{"compound": "2H-SnS2", "system": "uniaxial strain ∥ [1-100]: +2%", "method": "HSE06", "computed band gap E_g [eV]": 1.78, "experiment": "SnS2 (P-3m1): band gap 2.28 eV (single crystal, p-type, halogen-free vapor transport, 5% excess sulfur)"}
{"compound": "rhombohedral NiCu4", "space_group": "R-3m, rhombohedral", "system": "uniaxial strain ∥ [0001]: +2.4%", "method": "WC", "density of states within about 0.2 eV of the Fermi energy [states/eV per atom]": 0.473}
{"compound": "rhombohedral AgCu3Se2", "space_group": "R-3m, rhombohedral", "method": "r2SCAN", "atomic volume [Å³ per atom]": 16.9}
{"compound": "bcc Fe", "method": "r2SCAN", "net magnetization [μB per atom]": 2.68, "experiment": "saturation moment per atom 2.216 μB (extrapolated to 0 K)"}
{"compound": "trigonal InAuSb2", "space_group": "P3m1, trigonal", "method": "PBE", "density of states within about 0.2 eV of the Fermi energy [states/eV per atom]": 0.520, "mean Fermi speed [10⁵ m/s]": 6.532}
{"compound": "tetragonal EuRh2SiP", "space_group": "I4/mmm, tetragonal", "method": "PBE+U", "formation energy per atom [eV/atom]": -0.82}
{"compound": "trigonal CaMn2Sb2", "space_group": "P-3m1, trigonal", "method": "PBEsol", "atomic volume [Å³ per atom]": 24.1}
{"compound": "trigonal HfTi2WN4", "space_group": "P3m1, trigonal", "system": "under an applied pressure of 4.5 GPa", "method": "revTPSS", "density of states within about 0.2 eV of the Fermi energy [states/eV per atom]": 0.495}
{"compound": "PdTaNbS6", "system": "two-dimensional crystal", "method": "rVV10", "density of states within about 0.2 eV of the Fermi energy [states/eV per atom]": 0.156}
{"compound": "HfSnS3Se", "space_group": "P3m1", "system": "-1.2% uniaxial strain along [1-100]", "method": "rev-vdW-DF2", "computed smallest direct gap [eV]": 1.383}
{"compound": "GaInN2", "space_group": "Pmc21", "method": "PBE", "ρ_calc [g/cm^3]": 6.398, "mean nearest-neighbour distance [Å]": 2.023, "lattice constant a [Å]": 3.382, "cell parameter along the b axis [Å]": 5.915, "unit-cell parameter c [Å]": 5.516, "mean distance between the indium site and the 4 closest atoms [Å]": 2.173}
{"compound": "orthorhombic GaAlB2As4", "space_group": "Pmm2, orthorhombic", "method": "PBEsol", "atomic volume [Å³ per atom]": 18.3}
{"compound": "MgHfHg6", "space_group": "P-6m2", "system": "-0.75% uniaxial strain along [0001]", "method": "r2SCAN", "density of states within about 0.2 eV of the Fermi energy [states/eV per atom]": 0.450, "ΔE vs. the undeformed cell [meV per atom]": 0.186, "axial stress under uniaxial loading (tensile positive) [GPa]": -0.434}
{"compound": "Sr2HfGeO6", "space_group": "Fm-3m", "system": "on the lattice of Sr2HfSnO6", "method": "r2SCAN", "remark": "doubtful", "m_h* (harmonic average over directions) [m_0]": 1.270}
{"compound": "NbSiC2", "space_group": "R3m", "method": "rev-vdW-DF2", "density of states within about 0.2 eV of the Fermi energy [states/eV per atom]": 0.462, "mean Fermi speed [10⁵ m/s]": 3.431}
{"compound": "monoclinic CaGeV2O8", "space_group": "C2/c, monoclinic", "method": "PBE+U", "formation energy per atom [eV/atom]": -2.53}
{"compound": "SrSn3Te4", "space_group": "Pm-3m", "method": "PBE", "shear modulus (VRH average) [GPa]": 22.44, "Hill-averaged Young's modulus [GPa]": 56.34, "C11 [GPa]": 101.1, "C12 [GPa]": 6.99, "C44 [GPa]": 12.98}
{"compound": "orthorhombic FeNiCl4", "space_group": "Cmmm, orthorhombic", "method": "PBE", "net magnetization [μB per atom]": 0.39}
{"compound": "rhombohedral Zn2HfSnO6", "space_group": "R3, rhombohedral", "method": "r2SCAN", "atomic volume [Å³ per atom]": 11.4}
{"compound": "B2 LaAg", "method": "r2SCAN", "density of states within about 0.2 eV of the Fermi energy [states/eV per atom]": 0.850, "mean Fermi speed [10⁵ m/s]": 5.295}
{"compound": "rhombohedral BaNi2P2O8", "space_group": "R-3, rhombohedral", "system": "ε_biax = +0.5% in the (10-10) plane", "method": "vdW-DF-cx", "net magnetization [μB per atom]": 0.00}
{"compound": "trigonal HfW4NbC6", "space_group": "P3m1, trigonal", "method": "WC", "density of states within about 0.4 eV of the Fermi energy [states/eV per atom]": 0.428}
{"compound": "monoclinic Si3CO8", "space_group": "C2, monoclinic", "system": "(001) biaxial strain, ε_∥ = +1.5%, ε_⊥ = 0", "method": "MACE-MPA-0 (machine-learned potential)", "ΔE vs. the undeformed cell [meV per atom]": 1.776, "average in-plane stress (tensile positive) [GPa]": 1.503}
{"compound": "monoclinic Na2CrFeF6", "space_group": "C2/m, monoclinic", "system": "ε_biax = -2% in the (001) plane", "method": "r2SCAN", "density of states within about 0.2 eV of the Fermi energy [states/eV per atom]": 0.303, "spin polarization ratio near the Fermi energy [%]": 1.71, "maximum site-projected spin moment [μB]": 3.377}